With PBEsol on r²SCAN+rVV10 geometries, we obtain for a slab model of the orthorhombic Pca21 ZrO2 (011) surface (free-standing, 8 cation layers) (slab at +1.5% equibiaxial strain, polar axis along [001], coverage of 1 OH⁻ (positive face) and 1 H⁺ (negative face) per 39 Å²) (remark: not checked against measurements) a surface energy (mean of both faces, relative to the equally strained crystal and free H2O at 0 K) of 1.06 J/m2, an energy relative to the bulk monoclinic (P21/c) phase without strain and free H2O at 0 K of 396.9 meV per cation and an energy of the equally strained crystal that it was cut from relative to the bulk monoclinic (P21/c) phase without strain of 73.4 meV per cation.
Calculations on a free-standing (101) slab of tetragonal (P42/nmc) HfO2 with 5 cation layers (indexed with a = 3.6 Å, b = 3.6 Å, c = 5.2 Å, O adatoms in a peroxo configuration, 1 per 45 Å² cell on each face) with PBEsol on r²SCAN+rVV10 geometries (remark: not checked against measurements) yield a surface energy (mean of both faces, relative to the crystal and free O2 at 0 K) of 1.16 J/m2, an energy relative to the bulk monoclinic (P21/c) phase and free O2 at 0 K of 458.8 meV per cation, an energy of the crystal that it was cut from relative to the bulk monoclinic (P21/c) phase of 134.8 meV per cation, an energy change from the bare film (per O added as a peroxide, taking up O2, negative if favorable) of -0.225 eV and a magnitude of the difference between its faces' vacuum levels of 0.00 eV.
With LDA on r²SCAN+rVV10 geometries, we obtain for a slab model of the orthorhombic Pca21 Hf0.5Zr0.5O2 (010) surface (free-standing, 8 cation layers) (polar axis along c, alternating Hf and Zr planes, clean surfaces) (remark: not checked against measurements) a surface energy (mean of both faces) of 2.02 J/m2, an energy relative to the bulk monoclinic (P21/c) phase of 462.6 meV per cation, an energy of the crystal that it was cut from relative to the bulk monoclinic (P21/c) phase of 43.3 meV per cation and a magnitude of the difference between its faces' vacuum levels of 0.00 eV.